{"formula": "Lu2N", "sg": "P63mc, No. 186", "xc": "r²SCAN", "density [g/cm³]": 10.71, "mean nearest-neighbour distance [Å]": 2.350, "unit-cell parameter a [Å]": 3.401, "lattice parameter c [Å]": 11.27, "average Lu-site bond length (3 nearest neighbors) [Å]": 2.360}
{"formula": "Zn2Mg2Se3Te", "sg": "C2, No. 5", "xc": "PBEsol", "density [g/cm³]": 4.390, "mean nearest-neighbour distance [Å]": 2.502, "unit-cell parameter a [Å]": 13.07, "b lattice parameter [Å]": 5.932, "lattice parameter c [Å]": 5.924, "conventional-cell β [deg]": 116.4}
{"formula": "Ti2Cd", "sg": "P63/mmc", "xc": "r²SCAN", "density [g/cm³]": 6.238, "mean nearest-neighbour distance [Å]": 2.774, "unit-cell parameter a [Å]": 4.716, "lattice parameter c [Å]": 5.754, "average Cd-site bond length (11 nearest neighbors) [Å]": 2.945}
{"formula": "Sc2RuPt", "sg": "Fm-3m", "xc": "r²SCAN", "density [g/cm³]": 9.495, "mean nearest-neighbour distance [Å]": 2.799, "unit-cell parameter a [Å]": 6.464, "average Pt-site bond length (8 nearest neighbors) [Å]": 2.799}
{"formula": "Sn2Fe5Ge", "sg": "I4/mmm, No. 139", "xc": "PBEsol", "density [g/cm³]": 9.473, "mean nearest-neighbour distance [Å]": 2.560, "unit-cell parameter a [Å]": 5.869, "lattice parameter c [Å]": 5.997, "average Sn-site bond length (8 nearest neighbors) [Å]": 2.560}
{"formula": "Pd6MnZr", "sg": "P4/mmm, No. 123", "xc": "PBEsol", "density [g/cm³]": 10.86, "mean nearest-neighbour distance [Å]": 2.748, "unit-cell parameter a [Å]": 3.921, "lattice parameter c [Å]": 7.808, "average Zr-site bond length (12 nearest neighbors) [Å]": 2.786}
{"formula": "TaTiO4", "sg": "I-4m2, No. 119", "xc": "r²SCAN", "density [g/cm³]": 6.457, "mean nearest-neighbour distance [Å]": 1.992, "unit-cell parameter a [Å]": 3.911, "lattice parameter c [Å]": 9.846, "average Ta-site bond length (6 nearest neighbors) [Å]": 1.990}
{"formula": "ZrHfSi2O8", "sg": "P422, No. 89", "xc": "r²SCAN", "density [g/cm³]": 6.514, "mean nearest-neighbour distance [Å]": 1.751, "unit-cell parameter a [Å]": 5.070, "lattice parameter c [Å]": 4.501, "average Si-site bond length (4 nearest neighbors) [Å]": 1.661}
{"formula": "MoSnCu6S8", "sg": "F-43m, No. 216", "measured": "MoSnCu6S8 (hemusite): density 4.47 g/cm³", "xc": "r²SCAN", "density [g/cm³]": 4.503, "mean nearest-neighbour distance [Å]": 2.295, "unit-cell parameter a [Å]": 10.79, "average Mo-site bond length (4 nearest neighbors) [Å]": 2.255}
{"formula": "NbIr2Co", "sg": "Amm2", "xc": "r²SCAN", "density [g/cm³]": 15.90, "mean nearest-neighbour distance [Å]": 2.650, "unit-cell parameter a [Å]": 4.351, "b lattice parameter [Å]": 5.470, "lattice parameter c [Å]": 9.413, "shortest Ir nearest-neighbor distance [Å]": 2.632}
{"formula": "PbBaBr", "sg": "R-3m, No. 166", "xc": "r2SCAN+D3(BJ)", "density [g/cm³]": 6.278, "mean nearest-neighbour distance [Å]": 3.188, "unit-cell parameter a [Å]": 5.028, "lattice parameter c [Å]": 30.76, "average Br-site bond length (3 nearest neighbors) [Å]": 3.206}
{"formula": "GaLi7", "sg": "P-1, No. 2", "xc": "r²SCAN", "density [g/cm³]": 1.372, "mean nearest-neighbour distance [Å]": 2.755, "unit-cell parameter a [Å]": 5.066, "b lattice parameter [Å]": 5.070, "lattice parameter c [Å]": 5.938, "average Ga-site bond length (12 nearest neighbors) [Å]": 2.874}
{"formula": "GaAl3Au2V2", "sg": "Fmmm, No. 69", "xc": "r²SCAN", "density [g/cm³]": 9.018, "mean nearest-neighbour distance [Å]": 2.713, "unit-cell parameter a [Å]": 7.357, "b lattice parameter [Å]": 7.976, "lattice parameter c [Å]": 8.115, "average V-site bond length (12 nearest neighbors) [Å]": 2.765}
{"formula": "Hf3Ti3Ni4Zn2", "sg": "I4/mmm", "case": "I4/mmm order with 78% unlike pairs", "xc": "r²SCAN", "density [g/cm³]": 9.506, "mean nearest-neighbour distance [Å]": 2.660, "unit-cell parameter a [Å]": 4.364, "lattice parameter c [Å]": 19.17}
{"formula": "ordered Ga0.375Al0.625N", "sg": "P1, No. 1", "case": "P1 order with 58% unlike pairs", "xc": "r²SCAN", "density [g/cm³]": 4.394, "mean nearest-neighbour distance [Å]": 1.896, "unit-cell parameter a [Å]": 5.067, "b lattice parameter [Å]": 5.429, "lattice parameter c [Å]": 6.267}
{"formula": "PbZrS3", "sg": "Pm-3m", "xc": "HSE06", "density [g/cm³]": 5.344, "mean nearest-neighbour distance [Å]": 2.690, "unit-cell parameter a [Å]": 4.968, "average S-site bond length (2 nearest neighbors) [Å]": 2.484}